Computed values

- trigonal InBSbAs (space group P3m1): GGA-PBEsol (remark: without LO-TO splitting) maximum zone-center phonon frequency (no LO-TO splitting) 700 cm-1
- CsCl-type FeCo: DFT-LDA (remark: without LO-TO splitting) maximum zone-center phonon frequency (no LO-TO splitting) 264 cm-1
- cubic NiPdSi (space group F-43m): DFT-LDA (remark: without LO-TO splitting) maximum zone-center phonon frequency (no LO-TO splitting) 300 cm-1
- antiperovskite GaCr3N, ε_biax = -1.2% in the (001) plane: GGA-PBE (remark: without LO-TO splitting) maximum zone-center phonon frequency (no LO-TO splitting) 694 cm-1